First-principles data

rVV10 predicts that AlTe (Fm-3m) has a cell volume per atom of 26.3 Å3/atom.
r2SCAN meta-GGA gives AlGaSe5 (I-4) (at 1.5 GPa) a softest optical mode frequency at q = 0 (negative if unstable) of 93.70 cm^-1, an orientationally averaged electronic relative permittivity ε_r,∞ of 9.253, a static refractive index n(0) averaged over directions of 3.042 and a linear birefringence (e-ray index minus o-ray index) of -0.690.